First-principles data

Compound, Symmetry, System, Functional, Remark, Result
layered hexagonal (held flat) Al0.75Sc0.25N with B on 8.33% of the cation sites, -, "clamped to the wurtzite phase's (0001) plane at -3% biaxial strain, one quasi-random Al32Sc12B4N48 cell", HSE06 on r2SCAN+rVV10 geometries, not checked against measurements, highest filled level relative to the wurtzite film's (aligned at the anions) -0.05 eV; lowest empty level relative to the wurtzite film's (aligned at the anions) -0.23 eV
amorphous TiO2 with 4.1 OH per nm², -, "reaction OH* + BuSH → SBu* + H2O (BuSH = butanethiol), 1.46 nm² cell", r2SCAN+rVV10, one patch of a glass that a learned potential made, length of the new Ti-S bond in the product 2.64 Å
beta-silicon nitride, P63/m, "Li atom occupying a Si lattice site, defects of charge -3 at 1×10²⁰ cm⁻³, no scattering by free electrons or holes, mean over crystal directions", HSE06 (partly with r2SCAN force constants) + T-matrix and Boltzmann transport, the same calculation in r2SCAN missed its lab check on dopants that give free carriers; the defect's scattering is probably a little low; this method makes the pure crystal's conductivity far too high; a defect's relative effect may be much too large, reduction of the lattice thermal conductivity at 300 K 49 %
reduced-density amorphous InGaZnO4 (ρ = 5.53 g cm⁻³), -, "O atom (bonded to 1 Ga and 2 Zn at 1.82 to 1.91 Å), defect-free, melt-quenched sample 2", LAK on r2SCAN geometries, such values missed their lab check; a learned potential made the glass, quadrupole coupling C_Q of ¹⁷O 4.97 MHz
C11b WSi2(110) / about 10 Å of melt-quenched TaN / C11b WSi2(110) junction, -, "lowest-energy of 3 small samples, layers listed bottom to top, close-packed rows parallel", r2SCAN, a learned potential made the glass, net Bader charge per area of the lower WSi2 -1.9 e/nm²; net Bader charge per area of the TaN 3.8 e/nm²; net Bader charge per area of the upper WSi2 -1.9 e/nm²
a-SiO2 with an OH site density of 4.1 sites/nm², -, "reaction O-H* + Hf(NO3)4 → O-Hf(NO3)3* + HNO3 at a full inhibitor layer of (dimethylamino)trimethylsilane (bound by SiMe3(NMe2) + H* → SiC3H9* + C2H7N; 2.8 per nm²), lateral cell area: 1.45 nm²", ωB97M-V//r2SCAN+rVV10, not checked against measurements; one patch of a glass that a learned potential made; the slab has a lower form, "transition-state energy (relative to the separated reactants) 1.32 eV; activation barrier (from the adsorbed state) 2.11 eV; shift of the transition-state energy by the inhibitor (inhibited less uninhibited surface, each at its best site) 1.87 eV; reaction energy (from the separated reactants to the adsorbed products) 1.04 eV; reaction energy (from the separated reactants to the separated products) 1.22 eV"
"unsaturated Si bond (backing atoms Ge, Ge, Si) in the vicinity of the boundary between HfO2/SiO2 and Si0.75Ge0.25(001) constrained to the Si in-plane lattice parameter", -, "0.6 Å into the Si0.75Ge0.25 from interface 4, the lower (001) face of Si0.75Ge0.25 against SiO2, total charge 0, reaction: Si-H + H′2 → Si-H′ + HH′", r2SCAN + harmonic transition-state theory, one path at one site in one model; only H's modes are counted; no tunnelling; the same calculation in HSE06 missed its lab check, "kinetic isotope effect on the forward rate, hydrogen over deuterium (at 125 °C) 4.5; kinetic isotope effect on the forward rate, hydrogen over deuterium (at 400 °C) 2.8; kinetic isotope effect on the reverse rate, hydrogen over deuterium (at 125 °C) 4.5; kinetic isotope effect on the reverse rate, hydrogen over deuterium (at 400 °C) 2.8"
surface reaction Me-amd(ads) + N2H4(ads) → HMe-amd(ads) + NH2NH(ads) on Ru(10-15), -, "HMe-amd: N,N'-dimethylacetamidine, Me-amd: N,N'-dimethylacetamidinate", harmonic transition-state theory on optB88-vdW//rev-vdW-DF2, the same calculation in rev-vdW-DF2 missed its lab check on barriers, "log10 of the forward rate constant in s⁻¹ (200 °C, per site at unit coverages) 2.8; log10 of the forward rate constant in s⁻¹ (300 °C, per site at unit coverages) 4.2; log10 of the forward rate constant in s⁻¹ (400 °C, per site at unit coverages) 5.3; log10 of the backward rate constant in s⁻¹ (300 °C, per site at unit coverages) 5.7"
the Σ5 (430)/(100)[001] asymmetric tilt grain boundary in diamond-cubic Si, -, -, PBEsol, not checked against measurements, grain boundary energy 0.352 J/m²
gas-phase reaction GeMe3(OSiH3) → GeMe3 + OSiH3, -, -, r2SCAN-D4//PBE0-D3(BJ), not checked against measurements, bond dissociation enthalpy at 298 K 444.1 kJ/mol
polar Pca2₁ phase of HfO2 with 6.25 cat.% Ce, -, "(111)-oriented film at 0% biaxial strain, single Hf30Ce2O64 special quasirandom structure", PBEsol, not checked against measurements, mean static permittivity (at fixed strain) 23.6; static permittivity normal to the film (at fixed strain) 23.7; mean optical permittivity 5.32; static permittivity along the long axis a (at fixed strain) 21.0; static permittivity along b (at fixed strain) 26.0; static permittivity along the polar axis c (at fixed strain) 24.0
"OH-covered monoclinic HfO2(-111) (2.3 terminal OH nm⁻², 2.3 bridging OH nm⁻²)", -, "band of the Hf-O stretch of OH bonded to Hf (mixed with the motion of the slab's own bonds; torsion of OH bonded to Hf; one mode per cell) at the reacting site before the step O-H* + HfCl4 → O-HfCl3* + HCl, lateral cell size 1.3 nm²", rev-vdW-DF2, -, mean length of the stretching bonds 2.050 Å